r2SCAN with HSE06 band edges predicts that Hf on Al's site in luzonite Ga3AlAs4 (space group P-43m) (an ordered alloy) (remark: such peaks were too low in GaN; this method missed its lab check on levels) has an E_em (radiative h⁺ capture, initial charge 0) of 1.32 eV.
r2SCAN with HSE06 band edges gives Y substituting for Ti (YTi) in anatase titanium dioxide (space group I41/amd) (remark: such peaks were too low in GaN; this method missed its lab check on levels) an emission maximum assuming radiative electron capture by a center of charge 0 of 1.42 eV.
r2SCAN with HSE06 band edges predicts that Re substituting for Hf (ReHf) in HfZrO4 (HZO) (space group Cmmm) (remark: such peaks were too low in GaN) has an emission maximum assuming radiative electron capture by a center of charge +1 of 1.93 eV.
r2SCAN with HSE06 band edges predicts that Ga substituting for La (GaLa) in hexagonal lanthanum oxide (space group P-3m1) (remark: such peaks were too low in GaN) has an E_em (radiative h⁺ capture, initial charge -2) of 1.96 eV.
r2SCAN with HSE06 band edges gives vanadium (V, which isn't a vacancy) on Ge's site in alpha-quartz GeO2 (space group P3121) (remark: such peaks were too low in GaN; this method missed its lab check on levels) an E_em (radiative h⁺ capture, initial charge 0) of 2.67 eV.
r2SCAN with HSE06 band edges + a polaron self-interaction correction gives Er substituting for Mg (ErMg) in magnesium aluminate spinel (remark: such peaks were too low in GaN; this method missed its lab check on levels) an E_em (radiative h⁺ capture, initial charge 0) of 5.51 eV.
r2SCAN with HSE06 band edges + a polaron self-interaction correction gives B substituting for Si (BSi) in low quartz (silica) (remark: such peaks were too low in GaN; this method missed its lab check on levels) an emission maximum assuming radiative electron capture by a center of charge 0 of 2.25 eV.
r2SCAN with HSE06 band edges predicts that Pt on Zr's site in Pb2ZrTiO6 (space group R3m) (remark: may be too deep; such peaks were too low in GaN) has an E_em (radiative h⁺ capture, initial charge -4) of 1.17 eV.
r2SCAN with HSE06 band edges predicts that Ta substituting for In (TaIn) in InAlP2 (space group P-4m2) (remark: such peaks were too low in GaN) has an E_em (radiative h⁺ capture, initial charge 0) of 1.07 eV.
r2SCAN with HSE06 band edges gives Nb substituting for Y (NbY) in YAG (YAG) (space group Ia-3d) (remark: such peaks were too low in GaN) an emission maximum assuming radiative electron capture by a center of charge +2 of 2.50 eV.
r2SCAN with HSE06 band edges gives Ru substituting for Al (RuAl) in InAl3P4 (space group P-43m) (alloy with an ordered atomic arrangement) (remark: such peaks were too low in GaN) an emission maximum assuming radiative electron capture by a center of charge +1 of 1.14 eV.
r2SCAN with HSE06 band edges gives interstitial Ag in Aurivillius-phase SrBi2Ta2O9 (space group Cmc21) (remark: a lower state may be missing; a charge may not be stable; such peaks were too low in GaN) an emission maximum assuming radiative electron capture by a center of charge +2 of 1.39 eV.